Calculated properties

At the GGA-PBEsol level, Pb4SSe3 (space group No. 12) shows an enthalpy of formation of -0.54 eV/atom.

According to r²SCAN+D3(BJ)-ATM, Zn2In2O5(11-20) surface (space group No. 160) (5.2 Å slab) has a VBM depth below vacuum of 5.53 eV.

According to r²SCAN, the neutral sulfur vacancy (V(S)) (site 6 of 7) in MgCd2Zn4S7 (space group No. 8) (28-atom host supercell, chemical potentials taken from the elemental phases) has a formation energy of 3.22 eV.

At the GGA-PBEsol level, Pt3Ni4(11-20) surface (space group No. 160) (6.6 Å slab) shows a specific surface energy of 2.33 J/m2.

According to GGA-PBEsol, La4InTe3(100) surface (space group No. 139) (6.4 Å slab) has a specific surface energy of 0.56 J/m2.

At the B3LYP level, CuAu-ordered CuInS2 shows a 50th-percentile optical transition energy of 6.374 eV.

At the optPBE-vdW level, zinc-site mercury (Hg(Zn)) (site 1 of 3) in MgLa2Pt3Zn4 (space group No. 21) (substituted fraction x = 1/12) (remark: doubtful: it includes the strain energy of another functional's geometry) shows a substitutional energy of 0.71 eV.

At the EAM (force field) level, Au3Ag4(010) surface (space group No. 71) (10.2 Å slab) shows a specific surface energy of 1.01 J/m2.

At the HSE level, Hf2ZnN(11-20) surface (space group No. 166) (4.8 Å slab) shows a calculated band gap of 0.00 eV.

At the GGA-PBEsol level, Zr3Pd3GeSi2 (space group Imm2) shows an optical absorption threshold at 10 per micron of 1.515 eV, a reflectivity R(λ = 589 nm) of 52.46 %, a n(589 nm) of 5.336, an imaginary part of the refractive index at 589 nm of 2.179, a n(193 nm) of 1.950 and an imaginary part of the refractive index at 193 nm of 2.786.

According to AM05, iron-site nickel (Ni(Fe)) in FeB (space group No. 63) (substituted fraction x = 1/12) (remark: doubtful: it includes the strain energy of another functional's geometry) has a substitutional energy of 0.40 eV.

According to MS0, CsVCl6 (space group C2/m) (remark: doubtful) has an orientationally averaged effective hole mass (harmonic average) of 3.280 mₑ.